{"formula": "Ba6IrPt2Au", "sg": "R3", "xc": "DFT-r2SCAN", "Ba–Ir nearest-neighbor distance [Å]": 3.06, "Ba–Pt nearest-neighbor distance [Å]": 3.16, "Ba–Au nearest-neighbor distance [Å]": 3.33}
{"formula": "Cu4BaS3", "sg": "Pnma, #62", "xc": "r2SCAN shifted to the HSE06 gap", "refractive index along the a axis at 589 nm": 3.30, "b-axis refractive index at 589 nm": 3.34, "refractive index along the c axis at 589 nm": 3.01}
{"formula": "Al3Fe3V2", "sg": "Immm, #71", "xc": "DFT-r2SCAN", "orbital-resolved DOS at E_F for V 3d (eV⁻¹ per V atom)": 0.54, "orbital-resolved DOS at E_F for Fe 3d (eV⁻¹ per Fe atom)": 0.73, "orbital-resolved DOS at E_F for Al 3p (eV⁻¹ per Al atom)": 0.12}
{"formula": "AgRh2Mg4", "sg": "R-3m, #166", "xc": "DFT-r2SCAN", "Rh 4d orbital occupancy per atom": 9.1, "rhodium 4d band centre (filled states only, Fermi level at zero) [eV]": -1.81, "Ag 4d orbital occupancy per atom": 9.9, "silver 4d band centre (filled states only, Fermi level at zero) [eV]": -5.26}